Computed values

crystal	symmetry	case	theory	remark	result
Rb2PdHg2Cl8	C2/m, #12	point defect Hg_Rb^{0}, 26-atom cell, from the pure elements	HSE06	-	formation energy 4.31 eV
NaCrF6	Fm-3m	(001) surface, 12.2 Å film	LDA	-	net magnetic moment μ 0.12 μ_B/atom
K4LiCuAsSb	Cm, #8	-	r²SCAN	-	bulk elastic modulus 19 GPa
In3Al3P5Sb	Pm, #6	point defect Pb_In (next to 4 P), 1 in 6	HSE06	-	theoretical width of the largest electronic gap close to E_F 0.423 eV; theoretical energy of the lowest unoccupied state relative to the highest occupied state 0.000 eV
Zn6SeTe5	Cm, #8	point defect Hg_Zn (site 3 of 6), 1 in 18	DD-r2SCANH	-	theoretical width of the largest electronic gap close to E_F 2.106 eV; theoretical energy of the lowest unoccupied state relative to the highest occupied state 2.106 eV
LaYb3S6	P21/m, #11	point defect As_S (site 1 of 6), 1 in 24	r²SCAN	doubtful	substitution energy -0.18 eV
B3PAsSb (010)	Cm, #8	5.1 Å film	HISS+SOC	-	theoretical direct band gap 0.558 eV
Ba2SrAl2As4 (010)	C2/m, #12	8.3 Å film	HSE06	-	mean NN distance 2.640 Å; slab thickness between the outermost nuclei 6.682 Å; separation of the closest pair of atoms 2.276 Å